Simulation summary

When lead substituting for silicon in Ba$_2$Pt$_5$Si (I4mm) (1 in every 4 substituted) is calculated with rev-vdW-DF2 (remark: doubtful: it includes the strain energy of another functional's geometry), the substitution energy is 1.98 eV.

We ran BEEF-vdW on the (101) surface of B$_2$CoFe$_2$ (P4/mbm) (film thickness 5.0 Å) and found that its net magnetic moment is 0.89 μB/atom.

When a neutral germanium vacancy (next to 2 Ge and 8 Ti) in Ge$_3$Ti$_4$W (C2/c) (32-atom supercell, elemental reference states) is calculated with PET-OMAD-S (machine-learned potential), the formation energy is 2.85 eV.

When a neutral Co-on-Cu antisite in Ru2CoCu (P-6m2) (36-atom cell) is calculated with DFT (PBEsol), the mean outward shift of the defect site's first shell of neighbours is -0.015 Å and the largest shift of a host atom is 0.038 Å.

We ran r2SCAN meta-GGA on the (0001) surface of Au$_2$In$_2$Ni$_3$ (R$\bar{3}$m) (film thickness 20.0 Å) and found that its surface energy is 1.19 J/m2.

When the (110) surface of CoHfRhSc (F$\bar{4}$3m) (film thickness 4.5 Å) is calculated with MACE-MPA-0 (machine-learned potential), the surface energy is 1.48 J/m2.

When RbNa5As2 (Immm) is calculated with MACE-MPA-0 (machine-learned potential), the bulk modulus is 17 GPa.

We ran DFT-LDA on the (0001) surface of NpPd$_3$ (P6$_3$/mmc) (film thickness 21.3 Å) and found that its density of states within about 0.2 eV of the Fermi level is 2.987 states/eV per atom, its spin polarisation near the Fermi level is 93.08 % and its largest spin moment on one atom is 3.412 μB.

When Co substituting for Ir (next to 12 Ir) in MoIr7 (Fm-3m) (1 in 28) is calculated with DFT (PBEsol) (remark: doubtful), the net spin moment of the cell is 0.422 μB and the largest spin moment on one atom is 0.717 μB.

When Cu$_2$O$_4$Zn (R3m) is calculated with PBEsol+DMFT, the largest lasting moment of a d shell in the paramagnet is 0.348 μB and the largest instantaneous moment of a d shell is 0.995 μB.

When Sr2MgPd4Si3 (P-4m2) is calculated with r2SCAN meta-GGA, the lattice constant a is 4.322 Å and the lattice constant c is 10.25 Å.

When Cu$_2$HgSiTe$_4$ (Pmn2$_1$) is calculated with r2SCAN meta-GGA, the volume is 28.0 Å³/atom.